Computed values

According to ωB97X-D3(BJ), gaseous BCl2(OiPr)⁻ (doublet, anion of: dichloro(isopropoxy)borane) (remark: the ion is at best metastable) has a zero-point energy of 2.830 eV.
According to r2SCAN + a Boltzmann size-effect model, D022 TiAl₃ ((101) top surface, current along [010], single crystal with fully diffuse surfaces, D022 structure) (remark: not checked against measurements; its bulk resistivity comes from a calculation that missed its lab check) has a 295 K resistivity of a square nanowire, 5 nm × 5 nm cross-section of 41.1 μΩ·cm, a 295 K resistivity of a square nanowire, 10 nm × 10 nm cross-section of 25.3 μΩ·cm and a 295 K resistivity of a square nanowire, 20 nm × 20 nm cross-section of 17.1 μΩ·cm.
At the r²SCAN level, an In atom (with a share of the trapped electrons; neighbours O at 2.16, 2.18, 2.18 and 2.59 Å; nearest metal Zn at 3.03 Å; 2.01 Å from the defect) at an O vacancy (charge 0; the missing O was bonded to 2 In and 1 Zn; nearest metals In at 2.0 Å, Zn at 2.1 Å, In at 2.6 Å, In at 2.7 Å and Ga at 3.4 Å) in amorphous indium gallium zinc oxide with an atomic ratio of In:Ga:Zn = 3:1:1 (remark: such values missed their lab check, which had only other elements; a learned potential made the glass; it may ionize in a larger cell) shows a QCC C_Q for In-115 of 158 MHz and a quadrupolar asymmetry parameter ηQ of 0.62.
According to harmonic transition-state theory on rev-vdW-DF2, Al(C₂H₅)₂* + TaCl₅* -> Al(C₂H₅)₂Cl* + TaCl₄* on Al-terminated Al₃Ta (110) (remark: this method missed its lab check on barriers) has a log10 of the forward rate constant in site⁻¹ s⁻¹ at 200 °C and unit coverages of 11.2, a log10 of the forward rate constant in site⁻¹ s⁻¹ at 300 °C and unit coverages of 11.2 and a log10 of the forward rate constant in site⁻¹ s⁻¹ at 400 °C and unit coverages of 11.2.
At the r²SCAN level, an O vacancy in a stack of amorphous Al₂O₃ sandwiched between Mo(110) electrodes, with an excess of 6.2 O per nm² (9.6 Å from the electrode's outer plane at interface 2, in the amorphous Al2O3, at a site bonded to 3 Al, 8.9×10¹³ per cm²) (remark: one site in one model; includes a wider rearrangement of the stack; not checked against measurements) shows an E_f(EF,electrode) relative to molecular O₂ of 6.37 eV, an oxygen scavenging energy of this site, with the O ending as an interstitial in the electrode interior (negative = favorable) of 5.24 eV and an E(O moved to nearer interface) − E(O at this site) of 2.27 eV.
At the PBEsol on HSE06 geometries level, a vacancy of O next to interstitial H in monoclinic ZrO2 (P21/c) (charge -2, spin 1/2, on the O site with 4 Zr at a mean 2.21 Å, about C1 symmetry, nucleus: Zr with 6 O at 2.08 to 2.27 Å, 3.44 Å from the atom with the most spin) shows a net spin within the atom's Voronoi cell of 0.097 electrons.
According to PBE0-D3(BJ), the gas-phase reaction WO2Cl2 + HF → WO2FCl + HCl has an imaginary frequency of the transition state (absolute value) of 496 cm-1, a length of the F-H bond being cleaved at the first-order saddle point of 1.243 angstrom, a length of the W-Cl bond being cleaved at the first-order saddle point of 2.611 angstrom, a forming Cl-H bond length in the transition state of 1.462 angstrom and a forming W-F bond length in the transition state of 2.032 angstrom.
According to B2GP-PLYP-D3(BJ)//ωB97X-D3(BJ), the gas-phase dissociative ionization e⁻ + CrO2(NH2)2 → CrO2(NH2)⁺ + NH2 + 2 e⁻ (remark: not checked against measurements; a structure keeps a stray imaginary mode) has a minimum energy thermochemically required for the reaction at 0 K of 11.95 eV.
According to r2SCAN+rVV10, a Cl atom (bonded to Ta, and to Rh of the surface; one of 2 alike) of intact adsorbed TaCl5 on adsorbate-free Rh (111) facet (coverage 1.01 per nm²) has a bonded Cl–Ta distance of 2.39 angstrom, a d(Cl–Rh_surf) of 2.39 angstrom and a Δz above the uppermost heavy atom of the adsorbate-free surface of 2.5 angstrom.
According to rev-vdW-DF2, H transfer from adsorbed cyclo[CH₂CH₂CH₂CH₂CH] to the Si-terminated tetragonal MoSi₂(112) surface to form adsorbed cyclo[CH₂CH₂CH₂CHCH] (remark: not checked against measurements) has a reaction energy E_rxn, non-interacting separate adsorbates of 0.17 eV.
According to scalar-relativistic MP2, the lanthanum–gold neutral-atom pair in isolation (lowest electronic state found, head-on collision, by centre-of-mass energy) (remark: not checked against measurements) has a distance of closest approach at 1 eV of 1.997 angstrom, a distance of closest approach at 3 eV of 1.915 angstrom, a distance of closest approach at 10 eV of 1.746 angstrom, a distance of closest approach at 30 eV of 1.530 angstrom, a distance of closest approach at 100 eV of 1.267 angstrom and a distance of closest approach at 300 eV of 1.030 angstrom.
At the HSE06 on r2SCAN geometries level, an O atom (bonded to 2 In and 1 Ga; 3.21 Å from the defect) at an O vacancy (charge +2; the missing O was bonded to 2 In and 1 Ga; nearest metals In at 2.1 Å, Ga at 2.4 Å, In at 2.8 Å, In at 3.1 Å and In at 3.5 Å) in amorphous In-Ga-O with In:Ga = 3:1 (remark: such values missed their lab check; a learned potential made the glass; includes a lasting rearrangement of the glass) shows a ¹⁷O quadrupolar coupling constant C_Q of 6.03 MHz.
At the PBEsol + Landauer transport level, Cu at the Σ19 (116)[1-10] symmetric tilt grain boundary in bcc Mo (substituting for Mo, 3.27 solute atoms per nm²) (remark: the same calculation in r2SCAN missed its lab check on pure metals' clean boundaries; may not be converged) shows a solute-induced increase in specific grain boundary resistance of -0.108 fΩ m², a specific resistance (resistance × area) of 0.712 fΩ m², a mean probability of electron backscattering at the interface of 47.6 % and a Landauer conductance per unit area of 0.6679 ×10¹⁵ S/m².
At the CCSD(T)//ωB97X-D3(BJ) level, gaseous SiH2(vinyl) (name: dihydrido(vinyl)silicon) (remark: not checked against measurements) shows a vertical IE of 7.87 eV, an adiabatic ionization energy (AIE) of 7.17 eV, a vertical electron affinity EA_v of 0.84 eV, an adiabatic electron affinity Eea of 1.33 eV and an anion VDE of 1.79 eV.
At the LAK on r2SCAN geometries level, an O atom (bonded to 1 In and 3 Zn; 2.82 Å from the defect) at interstitial H (charge -1; as H on metal; nearest metals Zn at 1.7 Å, Zn at 1.8 Å, In at 2.2 Å, Zn at 3.3 Å and Zn at 3.3 Å) in amorphous In-Zn oxide (In:Zn = 1:1) (remark: such values missed their lab check; a learned potential made the glass; usually not the lowest form at this charge; includes a lasting rearrangement of the glass) shows a ¹⁷O quadrupolar coupling constant C_Q of 1.72 MHz.
At the LC-ωPBE-D3(BJ)/SMD//B3LYP-D4 with no outer waters and a literature proton hydration energy level, the aqueous half-reaction [Ru(C3H4N2)(H2O)5]³⁺ + e⁻ ⇌ [Ru(C3H4N2)(H2O)5]²⁺ (ligand, in any protonation state: imidazole) (remark: the same calculation in ωB97M-V/SMD missed its lab check; the method's mean absolute error on like measurements is 0.44 V) shows a standard-state reduction potential referenced to SHE of 0.67 V.
At the transition-state theory on ωB97M-V//r2SCAN+rVV10 level, the reaction SiCl2(g) + H* → SiHCl2* (insertion in a surface bond) at a surface Ge atom on (110) face of germanium capped with hydrogen atoms (1.36 nm² cell) (remark: not checked against measurements) shows a log rate (base 10, s⁻¹ per free site) with the gas at 1 Torr as the initial state, at 300 °C of -2.7, a log rate (base 10, s⁻¹ per free site) with the gas at 1 Torr as the initial state, at 400 °C of -2.0, a log rate (base 10, s⁻¹ per free site) with the gas at 1 Torr as the initial state, at 500 °C of -1.6, a common logarithm of the rate constant in s⁻¹ for the adsorbed reactant to cross the barrier at 300 °C of 5.4, a common logarithm of the rate constant in s⁻¹ for the adsorbed reactant to cross the barrier at 400 °C of 6.4 and a common logarithm of the rate constant in s⁻¹ for the adsorbed reactant to cross the barrier at 500 °C of 7.2.
According to r2SCAN+rVV10, (cyclopentadienyl)tris(dimethylamido)hafnium adsorbed on a full inhibitor layer of butanethiol (bound by BuSH → C4H9S* + ½ H2; 6.1 per nm²) on bare (111) face of copper (1.48 nm² cell) (remark: not checked against measurements) has a molecular E_ads, negative for exothermic adsorption of -0.48 eV.
According to PBE0-D3(BJ) on r2SCAN+rVV10 geometries, the reaction Ti-O + H2O → Ti-OH + H-O of one molecule with one Ti-O bond in glassy TiSi₂O₆ (at one 1.8 Å bond picked as typical, with the attacked Ti bonded to 5 O, and the leaving O to 1 Si and 1 Ti at an angle of 123° to the bond) (remark: a learned potential made the glass; the attacked bond doesn't fully break) has a computed Γ-point band gap of the product supercell of 5.69 eV.
At the PBE0-D4//rev-vdW-DF2 level, W(C₂H₄)₂(CO)₄ in the solid state (molecular crystal, space group Aea2, 2 formula units per primitive cell) (remark: the same calculation in rev-vdW-DF2 missed its lab check on differences between like compounds; melting and decomposition are ignored; this method overstates metal-organics' vapor pressures, on average over tenfold) shows a log10 of the -25 °C saturation vapor pressure in Pa of 0.7, a log10 of the 25 °C saturation vapor pressure in Pa of 3.2, a log10 of the 75 °C saturation vapor pressure in Pa of 4.9 and a T_sub at a vapor pressure of 1 Torr of 274 K.
At the r2SCAN+rVV10 level, a single adatom of Mo on Ru(0001) with one quarter of its top-layer sites taken by Ir (remark: the added element's arrangement is assumed) shows a shortest adatom–Ru bond length at the global-minimum site of 2.30 angstrom, a had at the global-minimum site (zero at the clean surface's outermost atom) of 1.73 angstrom, a Bader charge at the most stable site of 0.60 e and an absolute Hirshfeld spin moment of the adatom at its most stable site of 0.00 Bohr magnetons.
At the r2SCAN molecular dynamics level, one impact of a neutral 5 eV Ar atom on (0001)-oriented graphite (incident at 60° from the normal, on a line that passes 1.42 Å from C at the top and 1.17 Å from C at the top, slab at 0 K, depths below the host's highest atom, negative above it) (remark: the total energy wasn't well conserved; one trajectory, not a mean) shows a kinetic energy carried by the projectile 72.8 fs into the trajectory of 3.55 eV, a kinetic energy carried by the projectile 88.4 fs into the trajectory of 3.66 eV, a kinetic energy carried by the projectile 104 fs into the trajectory of 3.77 eV, a kinetic energy carried by the projectile 119.6 fs into the trajectory of 3.83 eV, a kinetic energy carried by the projectile 150.7 fs into the trajectory of 3.87 eV and a kinetic energy carried by the projectile 166.3 fs into the trajectory of 3.87 eV.
According to r2SCAN on r2SCAN+rVV10 geometries, a Hf atom (in C2H7HfO2; bonded to H and 2 O, and to 2 O of the surface) of the adsorbed product of the step O-Hf(OMe)3* → O-HfH(OMe)2* + H2C=O (earlier: Hf(OMe)4 monomer binds at O-H and loses OMe as MeOH) on α-cristobalite SiO₂(101) surface with 4.9 single silanol groups per nm² (coverage 0.61 per nm²) (remark: the product may have lower forms) has a Bader charge on Hf in the ground state of 2.48 e, a final-state Bader charge of Hf, including the core-hole charge of 2.56 e and an adsorbate's uptake of Bader electrons in response to core ionisation (overstates the charge transfer) of 0.31.
At the r²SCAN level, a Ga atom (bonded to 4 O; 2.48 Å from the defect) at interstitial H (charge -1; as a hydroxyl; nearest metals Ga at 2.5 Å, Ga at 2.5 Å, Zn at 2.5 Å, Zn at 2.6 Å and Zn at 2.8 Å) in amorphous Ga-Zn-O with Ga:Zn = 1:1 (remark: not checked against measurements; a learned potential made the glass; metals trap two of the electrons, and in HSE06 such forms are almost never as stable as charge +1; without the cell's charged background, about 0.2 eV higher per unit of positive charge; with the core hole its sign may differ) shows an initial-state gallium 1s core-electron binding energy minus its mean value in the film without defects of -0.44 eV and a Ga 1s binding energy shift in the initial-state approximation, relative to the same atom without the defect of -0.04 eV.